First-principles data

Q: What does PBEsol ΔSCF on r2SCAN geometries give for fluorine substituting for oxygen paired with antisite silicon on the hafnium sublattice in zircon-type HfSiO$_{4}$ (charge -1, atom: F with 1 Si at 1.62 Å and 1 Hf at 2.36 Å, part of the defect) (remark: such values missed their lab check, which had only other elements)?
A: The F 1s core-level shift with respect to F_O in the +1 charge state is -1.60 eV.

Q: What does rev-vdW-DF2 give for atomic Cl adsorbed on Si-terminated MnP-type RhSi(011) (axes b < a < c) precovered with 15.2 F per nm² (1.58 nm² cell) (remark: the surface itself rearranges; the layer rearranges into a lower form than its reference; an adsorbed state may be short-lived; the layer has a lower arrangement that the search missed; may include a further rebuilding of the surface; the layer is metastable)?
A: The shortest adsorbate-to-substrate Cl–Rh bond distance is 2.36 angstrom.

Task: estimate the r2SCAN result for an In atom (bonded to 4 O and 1 H; to 5 O without the defect; 2.03 Å from the defect) at an O vacancy with one H 2.3 Å away (charge -1; as H on metal; the missing O was bonded to 4 In; the metals nearest to the vacant site are Ga at 1.6 Å, In at 2.2 Å, In at 2.3 Å, In at 2.6 Å and In at 3.7 Å) in non-crystalline In-Ga oxide of metal composition In:Ga = 3:1 (remark: such values missed their lab check, which had only other elements; a learned potential made the glass; it may ionize in a larger cell; metals trap two of the electrons, and in HSE06 such forms are almost never as stable as charge +1).
Answer: quadrupole coupling constant C_Q of ¹¹⁵In 287 MHz and asymmetry parameter η of the electric field gradient tensor 0.32

Task: estimate the rev-vdW-DF2//r2SCAN+rVV10 result for the reaction HI(g) → I(surface) + 1/2 H2(g) on I-adsorbed Au(100) (θ = 3.0 I/nm², initially adsorbate-free surface) (1.34 nm² supercell) (remark: r2SCAN+rVV10 missed its lab check).
Answer: average ΔE of reaction over the coverage range from zero to the present coverage -1.28 eV